IrF<sub>4</sub>* → IrF<sub>3</sub>* + F* on Ir(100) | r2SCAN+rVV10//rev-vdW-DF2 (remark: the same calculation in rev-vdW-DF2 missed its lab check) | activation energy from the adsorbed reactant 0.40 eV
amorphous In-Zn oxide (In:Zn = 5:1), In atom (bonded to 5 O; 3.44 Å from the defect) at an O vacancy holding one H (charge -1; as H on metal; the missing O was bonded to 3 In; nearest metals In at 1.8 Å, In at 2.1 Å, In at 2.4 Å, In at 3.4 Å and In at 3.6 Å) | HSE06 on r2SCAN geometries (remark: such values missed their lab check, which had only other elements; a learned potential made the glass; it may ionize in a larger cell; metals trap two of the electrons, and in HSE06 such forms are almost never as stable as charge +1) | ¹¹⁵In nuclear quadrupole coupling constant (C_Q) -414 MHz
WO<sub>2</sub>(OH)–OWO<sub>2</sub>OH + H<sub>3</sub>O⁺(aq) (W–O acid hydrolysis, WO<sub>3</sub> cluster model), without additional explicit water molecules, etchant 1 mol L⁻¹, hydrolysis route | r2SCAN-D4/SMD//B3LYP-D4 (remark: this method missed its lab check; in ωB97M-V/SMD it lies below a neighboring minimum, so is no barrier from that side; includes the metal's uptake of water; the metal may hold too few waters; with so few waters the separated reactants lie too high, so the etchant seems too reactive; forms with a further bridge, which can be much lower, were left out) | free energy change from the separate reactants to the W-O bond-breaking transition state at 25 °C 14.3 kJ/mol
HfO<sub>2</sub>(001) (monoclinic, hydroxylated, bridging OH at 7.6 nm⁻²), N atom (in C8H25N4Sn; bonded to 2 C and Sn) of reacted Sn(NMe2)4 (turned into C8H25N4Sn (with H from the slab, on Hf and O)), 0.95 nm⁻² coverage | HSE06 ΔSCF on r2SCAN+rVV10 geometries (remark: not checked against measurements; other products may be lower) | N 1s CLS w.r.t. N coordinated to 2 C and 1 Sn in a free Sn(NMe2)4 molecule -0.33 eV
SiH(CH<sub>3</sub>)<sub>3</sub> on N(CH<sub>3</sub>)<sub>2</sub>/Mo(110) at a precoverage of 4.5 N(CH<sub>3</sub>)<sub>2</sub>/nm², supercell area of 1.12 nm² | rev-vdW-DF2 | d(C–Si) in the adsorbate 1.88 Å | d(Si–H) in the adsorbate 1.50 Å
a-In-Zn-O (cation ratio In:Zn = 1:2), Zn atom (bonded to 5 O; 3.55 Å from the defect) at an O vacancy holding one H (charge +1; as H on metal; the missing O was bonded to 2 In and 2 Zn; nearest metals Zn at 1.9 Å, In at 2.1 Å, In at 2.2 Å, Zn at 2.7 Å and Zn at 3.4 Å) | LAK on r2SCAN geometries (remark: such values missed their lab check; a learned potential made the glass; includes a lasting rearrangement of the glass) | ⁶⁷Zn C_Q 28.1 MHz
GaP (gallium monophosphide), mercury substituting for gallium, charge 0, spin 1/2, about Cs symmetry, nucleus: Ga with 4 P at 2.33 to 2.37 Å, 2.33 Å from the atom with the most spin | PBEsol on HSE06 geometries (remark: probably depends on the cell's size; sensitive to the k-mesh; the isotropic part lacks core polarization) | isotropic hyperfine parameter a(⁶⁹Ga) -15.5 MHz | dipolar hyperfine coupling T(⁶⁹Ga) (A∥ = A<sub>iso</sub> + 2T) -0.78 MHz
(111)-oriented polar orthorhombic ZrO<sub>2</sub> (space group Pca2_1) between short-circuited (0001)-oriented ruthenium electrodes, 6 cation planes thick, hcp Ru strained to fit the film, abrupt single-domain model, polarization counted from cubic fluorite, with 1/2 O removed for each outermost cation at its top interface, polarized toward the top interface | LDA on r2SCAN+rVV10 geometries (remark: not checked against measurements; includes any change in the interface's reconstruction) | uncorrected reaction energy for oxygen loss from the stoichiometric interface, referred to O<sub>2</sub> at 0 K 3.91 eV per O removed
cubic BAs in F-43m, As on B's site next to interstitial H, charge 0, C3v symmetry, local vibrational mode: the 2nd highest of 2, a bend or wag of H across its bond to As, 2-fold degenerate | DFT (r2SCAN) | mode kinetic energy fraction on the defect H 0.99
breaking of the Si-O bond in a cluster model of SiO<sub>2</sub>, Si(OH)<sub>2</sub>F-OSiH<sub>3</sub>, on reaction with H<sub>3</sub>PO<sub>4</sub> in the aqueous phase, no further explicit waters, etchant at 1 mol/L, associative path | ωB97M-V/C-PCM//B3LYP-D4 (remark: this method missed its lab check; the change with temperature is unreliable) | common logarithm of the transition-state theory (TST) rate per bond per second in 1 molar etchant at 80 °C 2.8 | common logarithm of the transition-state theory (TST) rate per bond per second in 1 molar etchant at 160 °C 2.9
the aqueous cleavage of the Si-C bond of SiH-CH2 at a corner of the cage Si4(CH2)6, whose other corners bear H (a cluster model of SiC) by acid hydrolysis with H3O⁺, 3 further explicit waters, etchant at 1 mol/L, dissociative path | ωB97M-V/C-PCM//B3LYP-D4 (remark: this method missed its lab check; no saddle was found, so a constrained structure stands in for it; in ωB97M-V/SMD it lies below a neighboring minimum, so is no barrier from that side; probably too high, as the hydronium must stay beside the bond) | Gibbs free energy of TS3 (Si–O bond formation with H transfer) relative to the separated reactants at 25 °C 174.7 kJ/mol
cubic Au (gold) in No. 225, free-standing (111) slab, 0.71 nm thick,, slab of 3 atomic layers, ordered H adlayer (6.8 atoms/nm²) on the top surface | PBEsol + non-self-consistent spin-orbit coupling on rescaled r2SCAN geometries | density of states at the Fermi energy per conductor atom 0.376 states/(eV atom)
aqueous-phase reaction of H2O with SiH(SiH<sub>3</sub>)<sub>2</sub>-SiH<sub>3</sub> (Si cluster model) that breaks the Si-Si bond, associative route in pure H₂O, 6 explicit waters in addition to the reactants | ωB97M-V/SMD//B3LYP-D4 (remark: this method missed its lab check) | in vacuo electronic energy contribution to the free energy of activation at 25 °C 138.3 kJ/mol | solvation contribution to the Gibbs free energy of activation (implicit solvent, 25 °C) -51.0 kJ/mol | ZPE contribution to ΔG‡ at 25 °C 2.3 kJ/mol | thermal contribution to the activation enthalpy (excluding zero-point energy) at 25 °C -2.4 kJ/mol | contribution of the entropy of activation to ΔG‡ at 25 °C (−TΔS‡) 52.9 kJ/mol
zinc-blende GaAs in F-43m, B on Ga's site next to Te on As's site, charge +1, C3v symmetry, local vibrational mode: the highest of 2, 2-fold degenerate | HSE06 at r2SCAN's lattice | ω<sub>harm</sub> (64-site cell, 1 k-point) 550 1/cm
α-Al2O3 in R-3c, interstitial Mn, charge +3, 2 unpaired electrons | PBEsol (partly with r2SCAN force constants) + T-matrix (remark: not checked against measurements; the defect's scattering is probably a little low; a charged defect's resonance can depend on the cell's size; leaves out scattering by the defect's spin or reorientation) | frequency of the lowest phonon-scattering resonance, sharp or broad, determined from scattering phase shifts 6.3 THz
ordered Hf<sub>0.5</sub>Zr<sub>0.5</sub>O<sub>2</sub> in No. 7, oxygen self-interstitial, overall spin moment 1 μB when the defect charge is +1, 0 μB when it is 0 | HISS (remark: one charge is never the lowest (negative U); such values missed their lab check) | structural relaxation energy of the q = +1 state from the atomic positions of the q = 0 state 1.36 eV | mean number of phonons emitted (Huang–Rhys factor) on relaxing in charge state +1 from the charge 0 geometry 34 | effective phonon energy at charge +1, +1/0 configuration coordinate 36 meV | structural relaxation energy of the q = 0 state from the atomic positions of the q = +1 state 1.49 eV | mean number of phonons emitted (Huang–Rhys factor) on relaxing in charge state 0 from the charge +1 geometry 36 | effective phonon energy at charge 0, +1/0 configuration coordinate 37 meV
dissociative electron ionisation of an isolated Mo(C2H4)(CO)3 molecule into Mo(CO)3⁺, neutral C2H4 and 2 outgoing electrons | CCSD(T)//ωB97X-D3(BJ) (remark: not checked against measurements) | E<sub>th</sub> (thermochemical, 0 K) 9.34 eV
CH<sub>3</sub>C(C)CH* dissociating to CH<sub>2</sub>C(C)CH* + H* on Al/Cu-terminated θ-CuAl<sub>2</sub>(101) | rev-vdW-DF2 (remark: this method missed its lab check) | activation energy from the adsorbed reactant 1.44 eV
cubic ordered AlSb<sub>0.125</sub>As<sub>0.875</sub> in No. 216, cobalt substituting for aluminum, ordered alloy, 16e site, first shell of 3 As and 1 Sb atoms, mean neighbour distance 2.49 Å | r2SCAN with HSE06 band edges (remark: less sure for a partly filled d or f shell; this method missed its lab check) | (-1/0) thermodynamic transition level above the valence band edge 0.76 eV | (-1/0) thermodynamic transition level below the conduction band edge 0.89 eV
normal Si-O bond in the near-interface region of SiO<sub>2</sub> on Si-strained Si<sub>0.5</sub>Ge<sub>0.5</sub>(001), 0.6 Å into the Si0.5Ge0.5 from interface 1, total charge 0, reaction: Si-O + NH3 → Si-NH2 + H-O | RPBE + transition-state theory with a kT/h prefactor (remark: one path at one site in one model; the bonds that change differ from those named; more than one step, with one saddle converged; not checked against measurements) | log10 of the forward rate constant (s⁻¹) from the ZPE-corrected barrier at 125 °C -6.6 | log10 of the forward rate constant (s⁻¹) from the ZPE-corrected barrier at 400 °C 1.6
Hf<sub>0.5</sub>Zr<sub>0.5</sub>O<sub>2</sub>, tetragonal, S.G. P42/nmc, cation sites 6.25% Y and 6.25% P, zero external stress, random alloy modelled by one Hf<sub>14</sub>Zr<sub>14</sub>Y<sub>2</sub>P<sub>2</sub>O<sub>64</sub> SQS | HSE06 on r2SCAN+rVV10 geometries (remark: not checked against measurements; the tetragonal cell is distorted, and is tetragonal only on average) | shift of the highest occupied level from its position in the polar Pca2_1 phase, using anion alignment -0.24 eV | lowest unoccupied level relative to that of the polar Pca21 phase, aligned at the anions 0.08 eV
cassiterite (tin(IV) oxide), iridium substituting for tin, charge +1, spin 1, about D2h symmetry, nucleus: Sn with 6 O at 2.06 to 2.12 Å, 3.73 Å from the atom with the most spin, mean of 4 alike | DD-PBE0 on HSE06 geometries | spin density integrated over the atom's Voronoi cell -0.001 electrons
a-In-Ga-O (cation ratio In:Ga = 1:2), O atom (of a hydroxyl; neighbours Ga at 1.91 Å (which has 4 O), In at 2.29 Å (6 O), In at 2.33 Å (6 O); H at 0.991 Å; 0.99 Å from the defect) at interstitial H (charge +1; as a hydroxyl; nearest metals Ga at 2.4 Å, Ga at 2.5 Å, In at 2.5 Å, Ga at 2.6 Å and In at 2.8 Å) | DFT (r2SCAN) (remark: not checked against measurements; a learned potential made the glass; without the cell's charged background, about 0.2 eV higher per unit of positive charge; with the core hole its sign may differ) | initial-state oxygen 1s core-electron binding energy minus its mean value in the film without defects 1.24 eV | initial-state chemical shift of the O 1s XPS binding energy from the same atom's defect-free value 1.85 eV
wurtzite AlN in P63mc, S on N's site next to Zr on Al's site, charge +1, spin 1/2, about Cs symmetry, nucleus: Al with 4 N at 1.86 to 1.96 Å, 2.84 Å from the atom with the most spin | hybrid DFT (HSE06) | ²⁷Al quadrupolar coupling constant -5.51 MHz | asymmetry parameter η 0.82 | spin density integrated over the atom's Voronoi cell 0.018 electrons | spin-up minus spin-down s occupation in the atom's PAW sphere 0.002 electrons | atomic p spin population ρ<sub>p</sub> (PAW sphere) -0.001 electrons | atomic d spin population ρ<sub>d</sub> (PAW sphere) 0.006 electrons
cubic ordered In<sub>0.25</sub>Al<sub>0.75</sub>P in No. 215, potassium at an interstitial site, ordered compound, μ<sub>i</sub> set to the pure elements | r2SCAN with HSE06 band edges (remark: a lower state may be missing; not checked against measurements) | formation energy ΔE<sub>f</sub> with the Fermi level at the center of the bandgap 3.02 eV | lowest-formation-energy charge state at midgap 1 e
gaseous CuC14F21H12O8P2 in the saturated vapor over solid Cu2(C6H6F9O3P)4(O2CCF3)2 (C6H6F9O3P has SMILES FC(F)(F)COP(OCC(F)(F)F)OCC(F)(F)F), molecular crystal, space group P21/c, 2 formula units per primitive cell, an ordered model of a disordered crystal | r2SCAN-D4//rev-vdW-DF2 (remark: the same calculation in rev-vdW-DF2 missed its lab check on differences between like compounds; melting and decomposition are ignored; this method overstates metal-organics' vapor pressures, on average over tenfold; a very soft mode may overstate the entropy and pressure) | vapour-phase mole fraction at the temperature where the vapour pressure reaches 1 Torr 0.84
amorphous phase of In-Ga-Zn-O with 3:2:1 cation stoichiometry, O atom (bonded to 3 In and 1 Zn; 3.33 Å from the defect) at an O vacancy holding one H (charge -1; as H on metal; the missing O was bonded to 1 In, 1 Ga and 2 Zn; nearest metals Ga at 1.8 Å, Zn at 1.8 Å, In at 2.4 Å, Zn at 2.4 Å and Ga at 2.6 Å) | DFT (r2SCAN) (remark: such values missed their lab check; a learned potential made the glass; it may ionize in a larger cell; metals trap two of the electrons, and in HSE06 such forms are almost never as stable as charge +1) | ¹⁷O C_Q -2.35 MHz | electric field gradient asymmetry parameter 0.80
2H polytype of WS<sub>2</sub> (P63/mmc) with chlorine replacing 6.25% of the sulfur (2.3×10²¹ dopant atoms per cm³), layered bulk, q = 0 dopants in a periodic supercell, cell fixed at the host r2SCAN+rVV10 lattice, dopant site 3m, spin-orbit coupling not included | HSE06 on r2SCAN+rVV10 geometries (remark: not checked against measurements; another form is close in energy, and other methods may prefer it) | doping-induced valence band edge shift (aligned at the host cores) -0.083 eV | Bloch spectral weight of the VB edge 96 % | Cl character of the VBM 0.5 % | CBM energy of the doped crystal relative to the pristine CBM, after alignment at the host cores -0.321 eV | spectral weight P<sub>Km</sub>(k) of the conduction band edge state 78 % | percentage contribution of chlorine to the conduction band minimum (CBM) 4.3 %
bare β-Ga2O3(010), reaction GaCl3* + NMe3(g) → GaCl3(NMe3)* at a top Ga atom (originally bonded to 3 O), 1.37 nm² cell | HSE06-D3(BJ)//r2SCAN+rVV10 (remark: not checked against measurements; a state may be metastable; the surface is metastable, as it has a lower form) | ΔE<sub>uptake</sub> of the ligand -0.80 eV
gaseous ZrPh(OMe)3, name: trimethoxo(phenyl)zirconium | binary-encounter-Bethe (BEB) theory on G0W0 levels//ωB97X-D3(BJ) (remark: not checked against measurements) | ⟨σ<sub>ion</sub> v⟩ for Maxwellian electrons at kT_e = 2 eV 1.2e-15 m³/s | ⟨σ<sub>ion</sub> v⟩ for Maxwellian electrons at kT_e = 3 eV 8.7e-15 m³/s | ⟨σ<sub>ion</sub> v⟩ for Maxwellian electrons at kT_e = 5 eV 5.1e-14 m³/s | ⟨σ<sub>ion</sub> v⟩ for Maxwellian electrons at kT_e = 10 eV 2.5e-13 m³/s
amorphous phase of In-Ga-Zn-O with 5:1:3 cation stoichiometry, O atom (bonded to 1 Ga and 3 Zn; 3.16 Å from the defect) at an O vacancy holding one H (charge -1; as H on metal; the missing O was bonded to 2 In and 2 Zn; nearest metals Zn at 1.7 Å, Zn at 2.0 Å, In at 2.3 Å, In at 2.4 Å and Ga at 3.5 Å) | DFT (r2SCAN) (remark: not checked against measurements; a learned potential made the glass; it may ionize in a larger cell; metals trap two of the electrons, and in HSE06 such forms are almost never as stable as charge +1; without the cell's charged background, about 0.2 eV higher per unit of positive charge; with the core hole its sign may differ) | initial-state oxygen 1s core-electron binding energy minus its mean value in the film without defects 0.70 eV | initial-state chemical shift of the O 1s XPS binding energy from the same atom's defect-free value 0.06 eV
cubic Si (elemental silicon) in No. 227, Zr on an interstitial site at the 90° Lomer dislocation, Burgers vector 1/2⟨110⟩, line along ⟨110⟩, glide plane (001), core structure: 5/7 ring, one defect per 15.4 Å of line | DFT (r2SCAN) (remark: this method missed its lab check; may be much too strong, as the cell's other dislocations add to the shear; the crystal between the cell's cores is strongly sheared) | defect–dislocation binding energy at E<sub>F</sub> = E<sub>V</sub> + 0.21 eV, positive for attraction 1.70 eV | defect–dislocation binding energy at E<sub>F</sub> = E<sub>V</sub> + 0.54 eV, positive for attraction 2.03 eV